We ran rMS-RPBEl on the zirconium bismuth oxide Zr$_{2}$BiO$_{2}$ (I4/mmm) (remark: doubtful: it includes the strain energy of another functional's geometry) and found that its heat of formation is -2.1 eV per atom. When the titanium tungsten silicide TiWSi (Pnma) is calculated with DFT (PBEsol), the heat of formation is -0.6 eV per atom.